Calculations on an α-In2Se3 monolayer (uniform polarization reversal at fixed lattice, at the transition state) with r2SCAN+rVV10 (remark: not checked against measurements) yield a shortest In–Se interatomic distance for In with 4 neighbours of 2.53 angstrom, a longest In–Se bond length (4-fold coordinated In) of 2.66 angstrom, a shortest In–Se interatomic distance for In with 6 neighbours of 2.63 angstrom and a longest In–Se bond length (6-fold coordinated In) of 3.15 angstrom. With PBE0-D3(BJ)//ωB97X-D3(BJ), we obtain for the gas-phase dissociative ionization e⁻ + CH2=CMeCOOMe → CH3C(CH2)C(O)OCH2 + H⁺ + 2 e⁻ (parent molecule: methyl methacrylate) (remark: a structure keeps a stray imaginary mode) a reaction threshold energy from thermochemistry at 0 K of 17.65 eV. With HISS, we obtain for W replacing Ga, with added H, close to the interface of the a-SiO2/a-InGaZnO4 heterostructure, model no. 2 (in the amorphous InGaZnO4, 2.5 Å away from interface 1) (remark: one site in one model; the glass itself may hold the carrier; the passivant doesn't stay bonded at the defect; includes a wider rearrangement of the stack; an unsure charge correction; its depth differs with its charge; the same calculation in HSE06 missed its lab check) a +4/+2 trap level above the valence band edge of amorphous InGaZnO4 of 3.35 eV and a +2/+1 trap level above the valence band edge of amorphous InGaZnO4 of 3.32 eV. With r2SCAN on r2SCAN+rVV10 geometries, we obtain for a surface Ni atom (bonded to H and 5 Si, and to Si of the adsorbate; 0.2 Å above the adsorbate-free surface's top heavy atom) beside reacted SiH3Cl (split into SiH3 (on Ni and Si) and Cl (on Si)) on bare NiSi(010), in the setting Pnma, whose b is the shortest axis (coverage 0.89 per nm²) (remark: the thin slab distorts; the surface is metastable, as it has a lower form; other products may be lower) a Bader charge on Ni in the ground state of -0.20 e and a q_Bader(Ni) with the core hole (hole charge included) of 0.12 e.